Simulation summary

crystal	system	functional	remark	total net spin on hydrogen atoms [electrons]	total net spin on magnesium atoms [electrons]	total net spin on oxygen atoms [electrons]	total net spin on titanium atoms [electrons]
anatase (TiO₂)	Mg-H pair (Mg_{Ti}–Hᵢ), spin-1/2 center with charge 0, near-Cs symmetry	HSE06	this charge is never the stable one	0.00	0.00	1.06	-0.06